{"formula": "wurtzite ZnO", "sg": "P63mc", "case": "Ag on Zn's site next to Al on Zn's site, charge +1, spin 1/2, about C1 symmetry, nucleus: Zn with 4 O at 1.95 to 2.03 Å, 3.35 Å from the atom with the most spin", "xc": "r²SCAN on HSE06 geometries", "remark": "the isotropic part lacks core polarization", "isotropic part of the zinc-67 hyperfine coupling [MHz]": -9.20, "b(⁶⁷Zn) (hyperfine convention A∥ = a + 2b) [MHz]": -1.36}
{"formula": "InGaZnO4", "sg": "P2/m", "case": "Li on Zn's site next to Mg on Zn's site, Ga and Zn ordered in rows, charge 0, spin 1/2, about C1 symmetry, nucleus: Zn with 4 O at 1.97 to 2.03 Å, 2.03 Å from the atom with the most spin", "xc": "r²SCAN on HSE06 geometries", "remark": "the isotropic part lacks core polarization", "isotropic part of the zinc-67 hyperfine coupling [MHz]": -14.7, "b(⁶⁷Zn) (hyperfine convention A∥ = a + 2b) [MHz]": -1.24}
{"formula": "wurtzite AlN", "case": "nearest-neighbor Zn_{Al}–Mg_{Al} pair, charge +1, spin 3/2, about C1 symmetry, nucleus: Zn with 4 N at 1.92 to 2.07 Å, part of the defect, 4.92 Å from the atom with the most spin", "xc": "DD-PBE0 on HSE06 geometries", "remark": "the ground state is unsure; the isotropic part lacks core polarization", "isotropic part of the zinc-67 hyperfine coupling [MHz]": -44.3, "b(⁶⁷Zn) (hyperfine convention A∥ = a + 2b) [MHz]": -2.19}